When the coherent (111) twin boundary in carborundum [F-43m] (a rotation twin, with 10×10²⁰ free electrons per cm³) is calculated with r²SCAN (remark: not checked against measurements), the fault energy per unit area is 42.2 mJ/m². When the I_1 stacking fault on (0001) in boron nitride [P6_3mc] is calculated with r²SCAN (remark: not checked against measurements), the fault energy per unit area is -126 mJ/m² and the unrelaxed fault energy is -119 mJ/m². We ran LDA on r2SCAN geometries on the coherent (10-12) twin boundary in elemental magnesium [P6_3/mmc] (remark: not checked against measurements) and found that its fault energy per unit area is 133 mJ/m². When the coherent (111) twin boundary in gallium monoarsenide [F-43m] (a rotation twin, with 10×10²⁰ free electrons per cm³) is calculated with r²SCAN (remark: not checked against measurements), the fault energy per unit area is 17.8 mJ/m². When the complex stacking fault on (111) in Al3Sc [Pm-3m] (with a shift of 1/6[11-2]) is calculated with LDA on r2SCAN geometries (remark: the same calculation in r2SCAN missed its lab check), the fault energy per unit area is 569 mJ/m². When the coherent (111) twin boundary in indium monoarsenide [F-43m] (a rotation twin, with 10×10²⁰ free electrons per cm³) is calculated with HSE06 on r2SCAN geometries (remark: not checked against measurements; the cell has little or no gap), the fault energy per unit area is 21.2 mJ/m². When the coherent (111) twin boundary in gallium monophosphide [F-43m] (a rotation twin, under 2% tensile biaxial strain in the plane) is calculated with LDA on r2SCAN geometries (remark: not checked against measurements), the fault energy per unit area is 26.7 mJ/m². We ran HSE06 on r2SCAN geometries on the three-layer twin on (111) in beryllium selenide [F-43m] (both faces together) (remark: not checked against measurements) and found that its fault energy per unit area is 33.2 mJ/m². We ran r²SCAN on the extrinsic stacking fault on (0001) in Y [P63/mmc] (remark: not checked against measurements) and found that its fault energy per unit area is 220 mJ/m² and its unrelaxed fault energy is 230 mJ/m². We ran LDA on r2SCAN geometries on the I2 stacking fault on (0001) in Ti [P63/mmc] (under 3% compressive strain along the plane's normal, counting the work against that constant stress) (remark: not checked against measurements) and found that its fault energy per unit area is 360 mJ/m². We ran LDA on r2SCAN geometries on the (110) APB in zinc telluride [F-43m] (after sliding sideways from the ideal structure, with 10×10²⁰ free holes per cm³) (remark: not checked against measurements) and found that its fault energy per unit area is 939 mJ/m². When the four-layer hexagonal inclusion on (111) in aluminium nitride [F-43m] (both faces together) is calculated with HSE06 on r2SCAN geometries (remark: not checked against measurements), the fault energy per unit area is -363 mJ/m². We ran LDA on r2SCAN geometries on the prismatic-plane stacking fault on (11-20) in cadmium(II) selenide [P6_3mc] (with a shift of 1/2[1-101]) (remark: not checked against measurements) and found that its fault energy per unit area is 245 mJ/m². When the I2 stacking fault on (0001) in a random wurtzite Al0.667In0.333N alloy (without segregation) is calculated with HSE06 on r2SCAN geometries (remark: the same calculation in r2SCAN missed its lab check; one plane may not have kept its fault), the fault energy is 127 mJ/m². When the I_1 stacking fault on (0001) in indium mononitride [P6_3mc] (with 2×10²⁰ free electrons per cm³) is calculated with HSE06 on r2SCAN geometries (remark: not checked against measurements), the fault energy per unit area is 48.3 mJ/m². When the (110) APB in gallium(III) antimonide [F-43m] (under 2% compressive biaxial strain in the plane) is calculated with PBEsol on r2SCAN geometries (remark: not checked against measurements), the fault energy per unit area is 184 mJ/m². When the intrinsic stacking fault on (111) in a random diamond-cubic Si0.5Ge0.5 alloy (without segregation) is calculated with r²SCAN (remark: this method missed its lab check), the fault energy is 62.4 mJ/m². We ran LDA on r2SCAN geometries on the coherent (111) twin boundary in germanium [Fd-3m] (under 2% tensile biaxial strain in the plane) (remark: not checked against measurements) and found that its fault energy per unit area is 41.4 mJ/m². When the I2 stacking fault on (0001) in BeO [P63mc] (under 3% compressive strain along the plane's normal, counting the work against that constant stress) is calculated with r²SCAN (remark: not checked against measurements), the fault energy per unit area is 99.7 mJ/m². When the (111) ISF in fcc Ag0.833Mg0.167 solid solution with random site occupancy (without segregation) is calculated with r²SCAN (remark: this method missed its lab check), the fault energy is 7.5 mJ/m². We ran LDA on r2SCAN geometries on the ISF lying in the (111) plane of indium monophosphide [F-43m] (under 3% compressive strain along the plane's normal, counting the work against that constant stress) (remark: not checked against measurements) and found that its fault energy per unit area is 31.3 mJ/m². When the (111) coherent twin boundary with a cation twin plane in columbium carbide [Fm-3m] is calculated with r²SCAN (remark: not checked against measurements), the fault energy per unit area is 191 mJ/m². When the (110) APB in zinc monosulfide [F-43m] (after sliding sideways from the ideal structure, under 3% tensile strain along the plane's normal, counting the work against that constant stress) is calculated with PBEsol on r2SCAN geometries (remark: not checked against measurements), the fault energy per unit area is 2271 mJ/m². When the (110) antiphase domain boundary with a lateral shift in gallium mononitride [F-43m] is calculated with PBEsol on r2SCAN geometries (remark: not checked against measurements), the fault energy per unit area is 1257 mJ/m².